First-principles data

| Crystal | Symmetry | Case | Method | Remark | E_surf [J m⁻²] |
|---|---|---|---|---|---|
| SrTe2 (100) surface | I4/mcm, tetragonal | 13.8 Å thick film | WC | doubtful: it includes the strain energy of another functional's geometry | 0.46 |
| YScO3 (10-11) surface | R-3, rhombohedral | 18.2 Å thick film | r2SCAN+D3(BJ)-ATM | - | 1.98 |
| TiAl2 | Pmmn | (010) surface, 5.6 Å film | DFT (PBEsol) | - | 1.67 |
| Ag3Cu7 (110) surface | P4/mmm, tetragonal | 4.0 Å thick film | HSE06 hybrid DFT | doubtful: it includes the strain energy of another functional's geometry | 1.09 |
| NiCu2Zn3 (10-10) surface | P-3m1, trigonal | 3.5 Å thick film | PET-OMat-S (machine-learned potential) | - | 1.28 |
| RuPt | P-6m2 | (11-20) surface, 4.1 Å film | DFT (PBEsol) | - | 2.73 |
| Ba2Ag6As5 (101) surface | I4/mmm, tetragonal | 4.5 Å thick film | r2SCAN meta-GGA | - | 0.55 |
| TaMnFeSn (110) surface | F-43m, cubic | 8.6 Å thick film | PET-OMat-S (machine-learned potential) | - | 1.80 |
| Cu8Sn (001) surface | I4/mmm, tetragonal | 5.6 Å thick film | HSE06 hybrid DFT | doubtful: it includes the strain energy of another functional's geometry | 1.25 |
| CoCr2Se4 (110) surface | C2/m, monoclinic | 10.2 Å thick film | DFT (PBEsol) | doubtful | 0.73 |
| TaPdZn2 (110) surface | P4/mmm, tetragonal | 4.1 Å thick film | HSE12 | doubtful: it includes the strain energy of another functional's geometry | 1.65 |
| MgScS2 (10-10) surface | R-3m, rhombohedral | 10.4 Å thick film | DFT (PBEsol) | - | 1.14 |
| Ga3NP2 (100) surface | I-4m2, tetragonal | 7.3 Å thick film | PBEsol+D3(BJ) | - | 1.15 |
| MgY3Pd2CuAl2 | Amm2 | (110) surface, 7.5 Å film | HSE06 hybrid DFT | doubtful: it includes the strain energy of another functional's geometry | 1.37 |
| YC (010) surface | C2/m, monoclinic | 3.5 Å thick film | HSE12s | doubtful: it includes the strain energy of another functional's geometry | 1.30 |
| Zr3FeAl3Si2 (10-10) surface | P-62m, hexagonal | 17.1 Å thick film | DFT (PBEsol) | - | 1.72 |